{"compound": "K2Ba3Cu2Sb2S10", "space_group": "C2/m", "method": "r2SCAN with spin–orbit coupling", "remark": "The undoped crystal's own electrons and holes change the coefficient by 10 μV/K or more up to 10¹⁸ per cm³ at 900 K, and the second set's often at heavier doping and lower temperature too. Those values hang on the gap, and on giving electrons and holes the same relaxation time. r2SCAN usually makes a gap too narrow. HSE06 gives these bands a gap of 2.23 eV", "intrinsic electrical conductivity in the most conductive direction divided by the relaxation time at 900 K [×10¹⁸ per Ω m s]": 0.0025, "undoped σ/τ along the second-best conducting axis at 900 K [×10¹⁸ per Ω m s]": 0.00083, "undoped σ/τ along the least conducting axis at 900 K [×10¹⁸ per Ω m s]": 0.00067}
{"compound": "RbBiS2", "space_group": "R-3m, No. 166", "method": "r2SCAN with spin–orbit coupling", "remark": "The undoped crystal's own electrons and holes change the coefficient by 10 μV/K or more up to 10¹⁸ per cm³ at 900 K, and the second set's often at heavier doping and lower temperature too. Those values hang on the gap, and on giving electrons and holes the same relaxation time. r2SCAN usually makes a gap too narrow. HSE06 gives these bands a gap of 1.49 eV", "intrinsic σ/τ at 900 K [×10¹⁸ per Ω m s]": 0.015}